Compound & Space group & Method & λ_dip (reflectance) [nm] & Reflectivity at the bottom of the spectral dip [%] \\
\hline
CaRu₆P₄ & P6̄m2 & r²SCAN & 480 & 44 \\